Calculated properties

According to HSE06, K₄Na₃LiS₂Se₂ (Fmm2, No. 42) (remark: doubtful: it includes the strain energy of another functional's geometry) has an E_mix (ref. K₂Li₂SSe and K₂Na₂SSe, both P4mm) of 12.68 meV per atom.